Calculated properties

At the r2SCAN level, a monoclinic V₃₂N₃(203) slab (P2/m) shows a surface energy σ of 2.84 J m⁻².
According to r2SCAN, orthorhombic RbAcSiO₄ (Pnma) has a ΔH_f of -3.18 eV/atom.